DFT results

1. monoclinic Al<sub>2</sub>InGaSe<sub>2</sub>S<sub>2</sub> in Cm: TPSSh (remark: doubtful: it includes the strain energy of another functional's geometry) alloy formation enthalpy from the Cm parent compounds In<sub>3</sub>GaSe<sub>2</sub>S<sub>2</sub> and Al<sub>3</sub>GaSe<sub>2</sub>S<sub>2</sub> -1.551 meV per atom